DFT results

CaBi4 in C2/c was studied in r2SCAN+rVV10, where its heat of formation equals -0.3 eV per atom.
Within r²SCAN, cubic Mn3FeN in Pm-3m, No. 221 is found to have a heat of formation of -0.3 eV per atom.
tetragonal Ba2AgAu2 in P4/mbm, No. 127 was studied in r²SCAN, where its DOS at the Fermi level (SOC included) equals 0.53 per eV per atom.
tetragonal LaRu2As2 in P4/nmm, No. 129 was studied in r²SCAN, where its average Bader volume of La equals 20.4 Å3, its average Bader volume of Ru equals 18.3 Å3 and its average Bader volume of As equals 17.6 Å3.
Within r2SCAN shifted to the HSE06 gap, tetragonal CaCm2S4 in I-42d, No. 122 is found to have a photon energy at which the direct absorption coefficient reaches 1 μm⁻¹ of 3.11 eV, a calculated offset of the absorption onset above the band gap of 0.22 eV, a photon energy at which the direct absorption coefficient reaches 10 μm⁻¹ of 3.46 eV, an optical absorption coefficient for vertical transitions at a wavelength of 589 nm of 0.00 per μm and a theoretical maximum power conversion efficiency of a 0.5 μm thick solar cell from direct absorption of 3.8 %.
Within r²SCAN, monoclinic Mg8Pd2Ga in Cm, No. 8 is found to have a hyperbolic spectral bandwidth Δ(ħω) of 0.00 eV and a mean interband ε″ (800–2500 nm) of 52.
rhombohedral Bi2ZnRhO6 in R3, No. 146 was studied in r²SCAN, where its electric field gradient Vzz at Zn equals 2.80 ×10²¹ V/m², its Zn-site field-gradient asymmetry parameter equals 0.00, its magnitude of CQ(Zn) equals 8.26 MHz, its highest zero-field quadrupole resonance frequency of the Zn nuclei equals 2.48 MHz, its electric field gradient Vzz at Rh equals -1.34 ×10²¹ V/m² and its Rh-site field-gradient asymmetry parameter equals 0.00.
Within r²SCAN, tetragonal CaSc4Rh5 in P4/mmm, No. 123 is found to have a Sc–Rh nearest-neighbor distance of 2.69 Å and a Ca–Rh nearest-neighbor distance of 3.01 Å.